Calculated properties

With RPBE//rev-vdW-DF2, we obtain for CH<sub>3</sub> adsorbed on (10-15)-oriented Ru precovered with ethylbenzene at 1.8 × 10¹⁴ molecules/cm² (1.69 nm² cell, PhEt: ethylbenzene) (remark: the same calculation in rev-vdW-DF2 missed its lab check on clean surfaces) an E<sub>ads</sub> (negative if bound) of -1.71 eV. Calculations on CF<sub>2</sub> on NH<sub>2</sub>/H-terminated AlN(10-10), one NH<sub>2</sub> per top Al and one H per top N (coverage 1.08 × 10¹⁴ cm⁻², molecular state) with ωB97M-V//r2SCAN+rVV10 (remark: not checked against measurements; at best metastable, as a reacted form is lower in r2SCAN+rVV10) yield an adsorption energy E<sub>ads</sub> (negative = exothermic) of -0.93 eV.